Simulation summary

At the r²SCAN+rVV10 level, the reaction Hf-O + HBr → Hf-Br + H-O of one molecule with one Hf-O bond in non-crystalline HfO₂ (one 2.17 Å bond, chosen for its low-lying saddle point, between the attacked Hf (bonded to 7 O) and the leaving O (bonded to 4 Hf, at 101°, 106° and 130° to the bond)) (remark: this method missed its lab check on reaction energies; a learned potential made the glass; other bonds change too; the search is unsure in glasses with a metal; the molecule splits at another bond first; the attacked bond doesn't fully break) shows a Δ_rG at 25 °C and gas partial pressures of 1 bar each of 1.75 eV, a Δ_rG at 400 °C and gas partial pressures of 1 bar each of 2.37 eV and a Δ_rG at 900 °C and gas partial pressures of 1 bar each of 3.17 eV. According to HSE06 on r²SCAN geometries, an In atom (with a share of the trapped electrons; neighbours O at 2.08, 2.10 and 2.12 Å; nearest metal In at 2.90 Å; 3.64 Å from the defect) at interstitial H (charge -1; as a hydroxyl; nearest metals Ga at 2.3 Å, In at 2.6 Å, Ga at 2.7 Å, In at 3.0 Å and Ga at 3.5 Å) in amorphous In-Ga mixed oxide with a molar In-to-Ga ratio of 2:1 (remark: such values missed their lab check, which had only other elements; a learned potential made the glass; it may ionize in a larger cell; metals trap two of the electrons, and in HSE06 such forms are almost never as stable as charge +1; includes a lasting rearrangement of the glass) has a nuclear quadrupole interaction constant C_Q(¹¹⁵In) of 207 MHz and a quadrupolar asymmetry parameter η_Q of 0.46.